{"compound": "trigonal Sc₈N₇", "space_group": "P-3m1, #164", "method": "r2SCAN", "remark": "the magnetic order is undecided", "maximum atomic magnetic moment μ_max [Bohr magnetons]": 0.10, "Js [T]": 0.04, "absolute value of the spin polarization at EF [%]": 32}
{"compound": "orthorhombic Ti₃NiN", "space_group": "Cmcm, #63", "method": "r2SCAN", "calculated bandgap [eV]": 0.00}
{"compound": "Sc3C4", "space_group": "P2/c", "method": "r2SCAN", "ΔEf [eV/atom]": -0.53}
{"compound": "hexagonal Nb₄BAs₃", "space_group": "P6₃/mmc, #194", "method": "PBEsol", "net magnetic moment μ [Bohr magnetons per atom]": 0.00}